Calculated properties

[r2SCAN+rVV10] Li2BeBr4 in I-42m: Li-site V_zz = 0.008 ×10²¹ V/m², Li-site field-gradient asymmetry parameter = 0.00, magnitude of e²qQ/h at the Li site = 0.0074 MHz, max. NQR freq. (Li) = 0.0037 MHz, Be-site V_zz = 0.024 ×10²¹ V/m², Be-site field-gradient asymmetry parameter = 0.00